Calculated properties

[PBEsol+DMFT] rhombohedral vanadium disulfide (No. 166), lattice parameters set to TaS2 values: largest local d moment surviving at long times in the paramagnet = 0.692 Bohr magnetons, max. d-shell μ_inst = 1.881 Bohr magnetons, quasiparticle mass enhancement factor m*/mb = 1.655
[PBEsol+DMFT] cubic MgMo2O4 (No. 227), at p = 12 GPa: largest local d moment surviving at long times in the paramagnet = 0.310 Bohr magnetons, max. d-shell μ_inst = 1.726 Bohr magnetons, quasiparticle mass enhancement factor m*/mb = 1.383
[PBEsol+DMFT] hexagonal La3CoAl3Si2 (No. 189): largest local d moment surviving at long times in the paramagnet = 0.194 Bohr magnetons, max. d-shell μ_inst = 1.468 Bohr magnetons, quasiparticle mass enhancement factor m*/mb = 1.146
[PBEsol+DMFT] Co2Pt2CuAl (P4mm): largest local d moment surviving at long times in the paramagnet = 1.518 Bohr magnetons, max. d-shell μ_inst = 1.867 Bohr magnetons, quasiparticle mass enhancement factor m*/mb = 2.851
[PBEsol+DMFT] Zr2Mo (Fmmm): largest local d moment surviving at long times in the paramagnet = 0.203 Bohr magnetons, max. d-shell μ_inst = 1.753 Bohr magnetons, quasiparticle mass enhancement factor m*/mb = 1.061
[PBEsol+DMFT] monoclinic BaCaNi (No. 11): largest local d moment surviving at long times in the paramagnet = 0.077 Bohr magnetons, max. d-shell μ_inst = 0.883 Bohr magnetons, quasiparticle mass enhancement factor m*/mb = 1.139
[PBEsol+DMFT] MnCo2Ge (Fm-3m), +1.6% uniaxial strain along [111], other dimensions held: largest local d moment surviving at long times in the paramagnet = 3.434 Bohr magnetons, max. d-shell μ_inst = 3.609 Bohr magnetons
[PBEsol+DMFT] rhombohedral NiAuAg2 (No. 160): largest local d moment surviving at long times in the paramagnet = 0.452 Bohr magnetons, max. d-shell μ_inst = 1.021 Bohr magnetons, quasiparticle mass enhancement factor m*/mb = 2.543
[PBEsol+DMFT] tetragonal TaVTi4Ga2 (No. 139), lattice parameters set to TaVMn4Ga2 values: largest local d moment surviving at long times in the paramagnet = 0.877 Bohr magnetons, max. d-shell μ_inst = 1.996 Bohr magnetons, quasiparticle mass enhancement factor m*/mb = 1.403
[PBEsol+DMFT] monoclinic NiPt (No. 12): largest local d moment surviving at long times in the paramagnet = 0.523 Bohr magnetons, max. d-shell μ_inst = 1.056 Bohr magnetons, quasiparticle mass enhancement factor m*/mb = 2.359
[PBEsol+DMFT] rhombohedral Ti2GaC (No. 160): largest local d moment surviving at long times in the paramagnet = 0.071 Bohr magnetons, max. d-shell μ_inst = 1.561 Bohr magnetons, quasiparticle mass enhancement factor m*/mb = 1.102
[PBEsol+DMFT] Fe6IrRh2Au3 (C2/m): largest local d moment surviving at long times in the paramagnet = 2.671 Bohr magnetons, max. d-shell μ_inst = 2.862 Bohr magnetons
[PBEsol+DMFT] Mn2CoSn (F-43m), +1.2% uniaxial strain along [111]: largest local d moment surviving at long times in the paramagnet = 3.575 Bohr magnetons, max. d-shell μ_inst = 3.722 Bohr magnetons
[PBEsol+DMFT] monoclinic Zn2CoNi (No. 12): largest local d moment surviving at long times in the paramagnet = 0.682 Bohr magnetons, max. d-shell μ_inst = 1.495 Bohr magnetons, quasiparticle mass enhancement factor m*/mb = 2.076
[PBEsol+DMFT] tetragonal Ba2CoAgN (No. 123): largest local d moment surviving at long times in the paramagnet = 1.064 Bohr magnetons, max. d-shell μ_inst = 1.796 Bohr magnetons, quasiparticle mass enhancement factor m*/mb = 2.712
[PBEsol+DMFT] tetragonal RuAgO4 (No. 82): largest local d moment surviving at long times in the paramagnet = 0.486 Bohr magnetons, max. d-shell μ_inst = 1.687 Bohr magnetons, quasiparticle mass enhancement factor m*/mb = 1.376